GGA-PBEsol predicts that carbon at a substitutional site neighboring a fluorine interstitial (C_{Ge}–F_{i}) in Ge (at the measured lattice, charge +1, Cs symmetry, local vibrational mode: the highest of 4) has a harmonic frequency calculated in the 64-atom host supercell with one k-point of 562 cm-1.
rev-vdW-DF2 on r2SCAN+rVV10 geometries gives the reaction Hf-O + H2S → Hf-SH + H-O of one molecule with one Hf-O bond in HfSiO4 (amorphous) (representative scissile bond of 2.02 Å, attacked Hf center 6-fold coordinated by O, departing O 3-fold by Hf, angled 113° and 147° from that bond) (remark: not checked against measurements; a learned potential made the glass; other bonds change too; the search is unsure in glasses with a metal; includes a lasting rearrangement of the glass) an initial-state energy (molecule next to the bond) referenced to the free gas and the bare glass of 0.55 eV.
rev-vdW-DF2 gives NH3* + F* → NH2* + HF* on Ti5Si3(0001) (Si/Ti termination) (remark: this method missed its lab check; the program warned about an electronic state) an activation energy Ea (reference: reactants adsorbed separately) of 2.12 eV.
LDA on r2SCAN+rVV10 geometries predicts that a shorted metal-ferroelectric-metal structure of Pca2_1 ZrO2(001) with N-terminated VN(111) as top and bottom electrodes (tFE = 8 cation layers, B1-VN strained to the FE lattice, abrupt monodomain model, P vs. cubic fluorite) (remark: the same calculation in r2SCAN+rVV10 missed its lab check; the electrode is strained by up to 5.0%; an electrode reconstructed; includes any change in the interface's bonding) has a Φn(P away from electrode) − Φn(P toward electrode) of -0.82 eV.
HSE gives an O vacancy with one H 2.6 Å away (charge 0; as H on metal; the missing O was bonded to 2 In and 1 Ga; the metals nearest to the vacant site are Ga at 1.9 Å, In at 2.3 Å, In at 2.3 Å, Ga at 3.0 Å and In at 3.4 Å) in In-Ga-O in the amorphous phase (In:Ga at. ratio 3:1) (remark: not checked against measurements; a learned potential made the glass) an energy relative to the average of the two neighboring charge states (positive if this form is never stable) of 1.61 eV.
DD-PBE0 on HSE06 geometries predicts that La on Zr's site next to Sc on Hf's site in HfZrO4 (Pc) (polar orthorhombic phase, Hf and Zr in alternate (001) planes, charge -1, spin 1/2, about C1 symmetry, nucleus: O with 2 Zr at 2.04 to 2.17 Å and 1 Hf at 2.14 Å, 4.64 Å from the atom with the most spin) (remark: this charge is never the stable one) has an isotropic hyperfine interaction with the oxygen-17 nucleus of -2.27 MHz, a ¹⁷O anisotropic HFCC A_aniso (A∥ = A_iso + 2A_aniso) of -3.02 MHz, an e²qQ/h for ¹⁷O of 1.31 MHz and a Voronoi spin population of the atom of 0.017 electrons.
HSE predicts that interstitial W in 2H-MoS2 (P63/mmc) (remark: a lower state may be missing; spin-orbit coupling matters here, and is left out; less sure for a partly filled d or f shell; a charge may not be stable; this method missed its lab check) has a transition level ε(−1/−2) measured down from the CBM of 0.01 eV.
DD-RSH-CAM gives a palladium interstitial (Pd_{i}) in alpha-GeSe (Pnma) (remark: a lower state may be missing; a charge may not be stable; a further charge may be stable; this method missed its lab check) a highest thermodynamically stable charge state of 2 e.
r2SCAN+rVV10 gives perovskite BaZrO3 with 2 Sc for Zr and 1 O vacancy in 8 formula units (lowest arrangement found, stress-free, space group P4/mmm) (remark: not checked against measurements; its symmetry isn't settled) an avg. bond distance for Ba of 2.950 Å, a shortest Ba–ligand distance of 2.872 Å, an effective coordination number of Ba of 11.4, a maximum displacement of barium atoms from their ideal sites of 0.03 Å, an avg. bond distance for Zr of 2.097 Å and a shortest Zr–ligand distance of 2.072 Å.
r2SCAN+rVV10 gives the band of the bend of OH bonded to Si (mixed with the Si-O stretch of OH bonded to Si; motion of the slab's own bonds; the 3rd highest in wavenumber of 3 such; one mode per cell) at the reacting site before the step Mg-O-H* + HfCl4 → Mg-O-HfCl3* + HCl (earlier: MgCp2 binds at O-H and loses Cp as CpH, then H2O replaces the grafted group's Cp with OH, releasing CpH) on α-cristobalite SiO2(101) surface with 4.9 single silanol groups per nm² (computational cell 1.6 nm² in area) (remark: such values missed their lab check in r2SCAN+rVV10; other bonds also changed, which the equation doesn't show) a harmonic normal-mode frequency of 951 cm-1.
RPBE//rev-vdW-DF2 gives the reaction MoH2Cp2* → MoH2(cyclo[CCHCHCHCH])(Cp)* + H* on Mo(110) precovered with 10.3 CO per nm² (1.75 nm² cell) (remark: the barrier may be far too high, as the path may not begin at the reactant's lowest pose) a difference in gas-referenced transition-state energy between the covered and clean surfaces (covered − clean) of 4.48 eV.
HSE gives Co migration by the interstitial mechanism in rutile SnO2 (P42/mnm) (path: the lowest for long-range travel along one line, charge +3) (remark: a change of spin could lower the barrier; the supercell may bias an open shell's anisotropy; not checked against measurements) a minimum eigenvalue of ΔPij = Pij(saddle) − ⟨Pij(ground state)⟩, averaged over orientations, P being the elastic dipole tensor (positive for expansion) of 4.8 eV, an intermediate principal value of the saddle-point elastic dipole tensor relative to the orientation-averaged ground state (positive = expansive) of 5.9 eV and a ΔP_max, largest principal elastic dipole of the transition state after subtracting the orientation-averaged ground-state dipole (positive for dilatation of the crystal) of 5.9 eV.